Computed values

magnesium zinc selenide (Mg2Zn3Se5) (R3m)
functional: r2SCAN meta-GGA
wavenumber of the lowest-lying optical phonon at the Brillouin zone centre (negative if imaginary): 36.02 cm^-1
orientation-averaged phonon thermal conductivity at 300 K: 12.17 W/m·K
κ_L perpendicular to c at 300 K: 13.69 W/m·K
directionally averaged lattice thermal conductivity at 300 K without isotope scattering: 12.94 W/m·K

Ga5InSe3Te3 (Cm), -2% uniaxial strain along [010]
functional: rVV10
wavenumber of the lowest-lying optical phonon at the Brillouin zone centre (negative if imaginary): 40.45 cm^-1

MnFeCoSi (F-43m)
functional: DFT (PBEsol)
wavenumber of the lowest-lying optical phonon at the Brillouin zone centre (negative if imaginary): 262.2 cm^-1

zirconium molybdenum germanide (ZrMo5Ge2) (P-4m2)
functional: HSE06 hybrid DFT
wavenumber of the lowest-lying optical phonon at the Brillouin zone centre (negative if imaginary): 136.5 cm^-1

intermetallic Al4AuCu (I422)
functional: HSE06 hybrid DFT
wavenumber of the lowest-lying optical phonon at the Brillouin zone centre (negative if imaginary): 88.35 cm^-1

intermetallic ZrIn2Ga (I4/mmm)
functional: PET-OMat-S (machine-learned potential)
wavenumber of the lowest-lying optical phonon at the Brillouin zone centre (negative if imaginary): 79.21 cm^-1

Cd2SSe4TeZn4 (P1)
functional: r2SCAN meta-GGA
wavenumber of the lowest-lying optical phonon at the Brillouin zone centre (negative if imaginary): 45.36 cm^-1
direction-averaged optical dielectric constant: 6.429
mean long-wavelength refractive index: 2.535

dihafnium sulfide (Hf2S) (P63/mmc), +1.5% biaxial strain in the (0001) plane
functional: DFT (PBEsol)
wavenumber of the lowest-lying optical phonon at the Brillouin zone centre (negative if imaginary): 76.37 cm^-1

intermetallic TaTiFe4 (F-43m), on the lattice of HfTiFe4
functional: SevenNet-0 (machine-learned potential)
wavenumber of the lowest-lying optical phonon at the Brillouin zone centre (negative if imaginary): 88.22 cm^-1

beryllium copper lead telluride (BeCu2PbTe4) (I-4)
functional: PET-OMat-S (machine-learned potential)
wavenumber of the lowest-lying optical phonon at the Brillouin zone centre (negative if imaginary): 46.47 cm^-1

tin carbide (Sn7C) (P-43m)
functional: DFT-LDA
wavenumber of the lowest-lying optical phonon at the Brillouin zone centre (negative if imaginary): 47.12 cm^-1

lithium rhodium lead silicide (Li4Rh4PbSi3) (I4mm)
functional: r2SCAN meta-GGA
wavenumber of the lowest-lying optical phonon at the Brillouin zone centre (negative if imaginary): 75.01 cm^-1

scandium tantalum carbide (ScTaC2) (R-3m)
functional: HSE06 hybrid DFT
wavenumber of the lowest-lying optical phonon at the Brillouin zone centre (negative if imaginary): 175.7 cm^-1

intermetallic RhPt (P4/mmm)
functional: DFT-LDA
wavenumber of the lowest-lying optical phonon at the Brillouin zone centre (negative if imaginary): 165.8 cm^-1

scandium nickel carbide (ScNiC2) (Amm2)
functional: HSE06 hybrid DFT
wavenumber of the lowest-lying optical phonon at the Brillouin zone centre (negative if imaginary): 218.8 cm^-1

intermetallic V2MoRu (P4/mmm)
functional: DFT-LDA
wavenumber of the lowest-lying optical phonon at the Brillouin zone centre (negative if imaginary): 145.3 cm^-1

AlSbSe3 (C2/m)
functional: rVV10
wavenumber of the lowest-lying optical phonon at the Brillouin zone centre (negative if imaginary): 31.83 cm^-1

aluminum nickel fluoride (AlNiF6) (R-3)
functional: r2SCAN meta-GGA
wavenumber of the lowest-lying optical phonon at the Brillouin zone centre (negative if imaginary): 149.4 cm^-1

Li2InGaO4 (I-4), at 6 GPa
functional: HSE06 hybrid DFT
wavenumber of the lowest-lying optical phonon at the Brillouin zone centre (negative if imaginary): 156.7 cm^-1

MgGaAl (I4mm)
functional: HSE12s
wavenumber of the lowest-lying optical phonon at the Brillouin zone centre (negative if imaginary): 106.3 cm^-1

AsIrTe (Pmn21), +2% biaxial strain in the (100) plane, other dimensions held
functional: SevenNet-0 (machine-learned potential)
wavenumber of the lowest-lying optical phonon at the Brillouin zone centre (negative if imaginary): 53.27 cm^-1

calcium nickel silicide (CaNi2Si) (R-3m)
functional: PET-OMat-S (machine-learned potential)
wavenumber of the lowest-lying optical phonon at the Brillouin zone centre (negative if imaginary): 111.9 cm^-1

titanium copper germanide (Ti2CuGe) (P4/mmm), +1% biaxial strain in the (001) plane
functional: optPBE-vdW
wavenumber of the lowest-lying optical phonon at the Brillouin zone centre (negative if imaginary): 106.9 cm^-1

CaN2Cl2 (C2/m)
functional: MACE-MPA-0+D3(BJ) (machine-learned potential)
wavenumber of the lowest-lying optical phonon at the Brillouin zone centre (negative if imaginary): 46.17 cm^-1